DFT results

the vapor-phase oxidative addition (OA) step Ni(CO)₃ + SiHCl₃ → NiH(SiCl₃)(CO)₃ was studied in collision-limit rate theory on r2SCAN-D4//ωB97X-D3(BJ) (remark: the same calculation in ωB97M-V missed its lab check on rates; no saddle was found, and the real rate may be far lower; may be far slower at low pressure; the bond is only partly broken in the product), where its log10 of an upper bound on the rate constant in cm³ molecule⁻¹ s⁻¹ (100 °C, high-pressure limit) equals -9.9, its log10 of an upper bound on the rate constant in cm³ molecule⁻¹ s⁻¹ (200 °C, high-pressure limit) equals -10.6, its log10 of an upper bound on the rate constant in cm³ molecule⁻¹ s⁻¹ (300 °C, high-pressure limit) equals -11.3 and its log10 of an upper bound on the rate constant in cm³ molecule⁻¹ s⁻¹ (400 °C, high-pressure limit) equals -11.7.